| compound | case | functional | remark | isotropic ⁶⁹Ga hyperfine coupling a [MHz] | axial ⁶⁹Ga hyperfine coupling b (A∥ = a + 2b) [MHz] |
|---|---|---|---|---|---|
| cubic GaAs | As_Ga–B_Ga center, charge +1, spin 1/2, about Cs symmetry, nucleus: Ga with 4 As at 2.45 to 2.46 Å, 10.52 Å from the atom with the most spin | DD-PBE0 on HSE06 geometries | the isotropic part lacks core polarization | 50.3 | 1.99 |